Simulation summary

interstitial N in a stack of monoclinic HfO2(010) between TiN(001) electrodes, 2.1 Å from the electrode's outer plane at interface 1, 9.4×10¹³ per cm²; HSE06 (remark: one site in one model; the defect moves or rebonds away from this site); number of electrons the electrode gains from the defect, from Bader analysis: -1.44; Bader charge of the N atom: -1.84 e
substitutional aluminum on the hafnium site in an orthorhombic Hf0.5Zr0.5O2 capacitor with TiN(111) top and bottom electrodes, 6.3×10¹³ defects/cm² in orthorhombic Hf0.5Zr0.5O2, on a site with 7 O neighbors, 7.7 Å from the electrode's surface plane at interface 2; LAK (remark: one site in one model); number of electrons the electrode gains from the defect, from Bader analysis: -0.03; Bader charge of the Al atom: 2.60 e
an O vacancy in a stack of amorphous ZrO2 between TiN(001) electrodes with 5.2 more O per nm², 1.9 Å from the electrode's outer plane at interface 1, at a site bonded to 1 Ti + 2 Zr, 8.6×10¹³ per cm²; r2SCAN (remark: one site in one model; only metastable here); number of electrons the electrode gains from the defect, from Bader analysis: 0.81; distance between the closest Ti and Zr atoms across the vacancy: 3.80 Å
Cl substituting for O in a TaN(001)/monoclinic HfO2(001)/TaN(001) stack, 2.2 Å from the outermost electrode layer at interface 1, site with 2 Hf + 1 Ta nearest neighbours, areal density 7.5×10¹³ cm⁻²; LAK (remark: one site in one model); number of electrons the electrode gains from the defect, from Bader analysis: 0.24; Bader charge of the Cl atom: -0.79 e
N interstitial in a stack of monoclinic HfO2(010) between two W(110) electrodes, interface 1, 1.3 Å from the electrode's surface plane, 9.4×10¹³ /cm²; r2SCAN (remark: one site in one model); number of electrons the electrode gains from the defect, from Bader analysis: -1.28; shortest interatomic distance from the N atom to a bonded neighbor, W: 2.08 Å; Bader charge of the N atom: -1.58 e
interstitial F in a stack of amorphous HfO2 between Ti3AlC(001) electrodes, 1.7 Å from the electrode's outer plane at interface 1, 7.2×10¹³ per cm²; r2SCAN (remark: one site in one model); number of electrons the electrode gains from the defect, from Bader analysis: -0.31; shortest interatomic distance from the F atom to a bonded neighbor, Ti: 2.08 Å; Bader charge of the F atom: -0.83 e
an O vacancy in a stack of amorphous SiO2 between Mo(110) electrodes with 1.8 more O per nm², 3.6 Å from the electrode's outer plane at interface 1, in the amorphous SiO2, at a site bonded to 2 Si, 8.9×10¹³ per cm²; LAK (remark: one site in one model); number of electrons the electrode gains from the defect, from Bader analysis: 0.01
V_O in TaN(001)/a-Al2O3/TaN(001) with 4.8 additional O/nm², within the amorphous Al2O3 layer, d = 5.7 Å from the electrode's outermost plane, interface 2, 3 Al neighbours, 8.0×10¹³ cm^-2; HSE06 (remark: one site in one model; unstable Bader basins); number of electrons the electrode gains from the defect, from Bader analysis: 0.00